First-principles data

## ZnO (wurtzite), Al content 8.33% of cation sites, compensating cation vacancies 4.17% of cation sites, stress-free, single Zn42Al4O48 special quasirandom structure, collective polarization reversal through the hexagonal-BN-like intermediate
DFT-r2SCAN results
remark: not checked against measurements
energy barrier to polarisation reversal, ΔEb: 93.3 meV per formula unit
end-point energy difference of the switching path (final minus initial) at fixed dopant arrangement: 0.1 meV per formula unit

## Pca2₁ Hf0.5Zr0.5O2 with Al on 3.12% and P on 3.12% of the cation sites, fully relaxed, one Hf15Zr15AlPO64 SQS, uniform switching through the tetragonal P4_2/nmc structure
DFT-r2SCAN results
remark: not checked against measurements; the tetragonal structure is distorted
energy barrier to polarisation reversal, ΔEb: 51.7 meV per formula unit
end-point energy difference of the switching path (final minus initial) at fixed dopant arrangement: 16.2 meV per formula unit
switched charge density along c divided by two (Ps): 42.2 μC cm⁻²

## polar orthorhombic (Pca21) ZrO2 with Sn on 6.25% of the cation sites, (001) film at +2% biaxial strain, one quasi-random Zr30Sn2O64 cell, uniform polarization reversal with oxygen crossing the cation planes, through Pbcm
r2SCAN+rVV10 results
remark: not checked against measurements
energy barrier to polarisation reversal, ΔEb: 145.1 meV per formula unit
end-point energy difference of the switching path (final minus initial) at fixed dopant arrangement: 0.3 meV per formula unit
switched charge density along c divided by two (Ps): 74.1 μC cm⁻²

## polar orthorhombic (Pca21) Hf0.5Zr0.5O2 with Ba on 3.12% of the cation sites and compensating vacancies on 1.56% of the O sites, (111) film at 0% biaxial strain, one quasi-random Zr16Hf15BaO63 cell, uniform polarization reversal with oxygen crossing the cation planes, through Pbcm
DFT (LDA) results
remark: not checked against measurements
energy barrier to polarisation reversal, ΔEb: 143.4 meV per formula unit
end-point energy difference of the switching path (final minus initial) at fixed dopant arrangement: 0.5 meV per formula unit
switched charge density along c divided by two (Ps): 63.8 μC cm⁻²